First-principles data

Within r2SCAN, a (001) thin film of ZrIr$_4$Sn$_6$ (slab thickness of about 10 Å, indexed in the ordered cell, Sn atoms nearest the surface replaced with Pb) is found to have a workfunction of 4.21 eV.